Computed values

When CsCl-type LuAu (+1% biaxial strain in the (001) plane) is calculated with LAK, the density of states within about 0.2 eV of the Fermi level is 0.465 states/eV per atom, the mean Fermi velocity is 7.857 10⁵ m/s and the mean in-plane stress, positive in tension is 1.036 GPa.
We ran revPBE on the vanadium indium nitride V3In2N (No. 213) (remark: doubtful: it includes the strain energy of another functional's geometry) and found that its formation energy is -0.02 eV per atom.
When AlBN2 (R3m) is calculated with rev-vdW-DF2, the calculated band gap is 3.26 eV.
We ran rev-vdW-DF2 on Mn2PCl (No. 156) and found that its volume is 20.0 Å³ per atom.
We ran MACE-MPA-0 (machine-learned potential) on zinc-blende SnC (F-43m) and found that its Vickers hardness (empirical estimate) is 7.292 GPa, its longitudinal speed of sound in a polycrystal is 5.420 km/s, its transverse speed of sound in a polycrystal is 2.674 km/s and its elastic Debye temperature is 354.2 K.
We ran DFT (PBEsol) on the zirconium vanadium phosphide ZrVP (No. 62) and found that its calculated band gap is 0.00 eV.
When the indium gallium aluminum antimonide InGaAl2Sb4 (No. 8) (+1% uniaxial strain along [001], other dimensions held) is calculated with DFT (PBEsol), the energy relative to the unstrained cell is 0.681 meV/atom and the uniaxial stress, positive in tension is 0.921 GPa.
We ran DFT (PBEsol) on the barium calcium silicide BaCa4Si3 (No. 123) and found that its calculated band gap is 0.00 eV.